{"formula": "V5Au", "sg": "#65", "xc": "hybrid DFT (HSE06)", "atomic volume [Å³/atom]": 14}
{"formula": "SrSnP2O8", "sg": "#12", "expt.": "SrSnP2O8 (phase not stated): optical gap = 3.76 eV (UV absorption edge, UV-Vis absorption)", "xc": "GW (G₀W₀@r²SCAN)", "calculated bandgap energy [eV]": 6.9}
{"formula": "Al2InGa2As5", "sg": "#8", "case": "(010) in-plane biaxial strain of +1.2%", "xc": "DFT (PBEsol)", "atomic volume [Å³/atom]": 24}
{"formula": "AuBr", "sg": "#141", "case": "lattice parameters set to AuCl values", "xc": "DFT (r2SCAN)", "remark": "doubtful", "conduction-band effective mass [m_0]": 0.15}
{"formula": "SiGe4C", "sg": "#156", "xc": "DFT (r2SCAN)", "lattice parameter a [Å]": 3.749, "c-axis length [Å]": 9.233, "ρ_calc [g/cm³]": 4.885, "mean distance to the closest neighbouring atom [Å]": 2.207, "minimum first-shell coordination distance d_min of C [Å]": 1.987, "maximum first-shell bond length around carbon [Å]": 2.243}
{"formula": "Zr3V3C2N4", "sg": "#156", "xc": "DFT (PBEsol)", "K0 [GPa]": 280}
{"formula": "NbPdCu4", "sg": "#216", "xc": "DFT (r2SCAN)", "formation energy per atom [eV atom⁻¹]": -0.1}
{"formula": "Mg4AgAl", "sg": "#97", "xc": "WC", "calculated bandgap energy [eV]": 0.0}
{"formula": "Ba2La2O2SeS2", "sg": "#12", "xc": "DFT (PBEsol)", "Voigt–Reuss–Hill shear modulus [GPa]": 20.27, "isotropic Young's modulus in the Voigt–Reuss–Hill (VRH) scheme [GPa]": 51.89, "ω_max(Γ) of the simulation cell [cm⁻¹]": 516.6, "Ba2La2O2S3–Ba2La2O2Se3 mixing energy (C2/m endmembers as reference) [meV/atom]": 18.41, "Poisson's ratio from the Hill-averaged bulk and shear moduli": 0.280, "aggregate compressional wave velocity VP [km/s]": 3.578}
{"formula": "La4Zn4Ge2InSn", "sg": "Imm2", "xc": "hybrid DFT (HSE06)", "near-Fermi-level density of states (DOS, window half-width ≈ 0.4 eV) [states/eV per atom]": 0.595}
{"formula": "Ba2Zn3Sn", "sg": "#25", "xc": "PET-OMat-S (machine-learned potential)", "formation energy per atom [eV atom⁻¹]": -0.3}
{"formula": "LuCu2In", "sg": "#225", "case": "lattice parameters set to LuAu2In values", "xc": "DFT (PBEsol)", "near-Fermi-level density of states (DOS, window half-width ≈ 0.2 eV) [states/eV per atom]": 0.406, "mean carrier speed at the Fermi energy [10⁵ m/s]": 7.127, "Drude plasma energy ħω_p averaged over directions [eV]": 5.221, "bulk resistivity × MFP, directional mean [10⁻¹⁶ Ω m²]": 13.97}
{"formula": "Zr2PtH2", "sg": "#139", "xc": "vdW-DF2", "C33 [GPa]": 174.4, "C44 [GPa]": 39.98, "Poisson's ratio from the Hill-averaged bulk and shear moduli": 0.396, "aggregate compressional wave velocity VP [km/s]": 4.309, "transverse acoustic velocity vT in polycrystalline form [km/s]": 1.790, "θD from the mean sound velocity [K]": 250.0}
{"formula": "Cs2K2OAt2", "sg": "#139", "case": "lattice parameters set to Cs2Rb2OAt2 values", "xc": "SG4", "remark": "without LO-TO splitting", "highest phonon wavenumber at q = 0 (without LO–TO splitting) [cm⁻¹]": 278}
{"formula": "ordered Mg0.5Cd0.5Se", "sg": "#7", "xc": "PET-OMat-S+D3(BJ) (machine-learned potential)", "formation energy per atom [eV atom⁻¹]": -0.8}
{"formula": "Au3GaBi2", "sg": "#139", "xc": "HSE12s", "remark": "without LO-TO splitting", "highest phonon wavenumber at q = 0 (without LO–TO splitting) [cm⁻¹]": 185}